Computed values

Crystal; Space group; Functional; V/N [Å³ per atom]
trigonal Ga4SeS3; P3m1, trigonal; r2SCAN+rVV10; 22.3
orthorhombic NaTa2O4N; Cmmm, orthorhombic; r2SCAN+rVV10; 12.4
monoclinic Dy2O2(SO4) (dysprosium oxysulfate); C2/c, monoclinic; r2SCAN meta-GGA; 11.7
orthorhombic Ca2Hg; Pnma, orthorhombic; r2SCAN meta-GGA; 31.2